Calculated properties

compound & symmetry & system & functional & remark & formation energy [eV per atom] \\
\hline
Bi2SSeTe & R3m & sheet, 1 layer & PBE+D3(BJ) & - & -0.25 \\
Li2NbBiO6 & R3 & - & r2SCAN+rVV10 & - & -2.03 \\
TaTiB2 & R-3m & - & AM05 & doubtful: it includes the strain energy of another functional's geometry & -0.59 \\
rhombohedral NiFeAs4 & R-3m, no. 166 & - & PET-OMat-S (machine-learned potential) & - & -0.08 \\